Computed values

V_N in a stack of (010) m-HfO2 between (001) TiN electrodes, at interface 1, in the electrode monolayer next to the oxide, with 5 Ti–defect bonds, 9.4×10¹³ cm⁻² by PBEsol (remark: one site in one model; not checked against measurements) -> formation energy with EF at the electrode Fermi level, relative to N2 molecules 2.88 eV
F_i in an m-ZrO2(010) stack with TiN(001) electrodes on both sides, 1.9 Å from the outermost atomic plane of the electrode at interface 1, 9.2×10¹³ cm⁻² by HSE06 (remark: one site in one model; the defect moves or rebonds away from this site; not checked against measurements) -> formation energy with EF at the electrode Fermi level, relative to F2 molecules -4.92 eV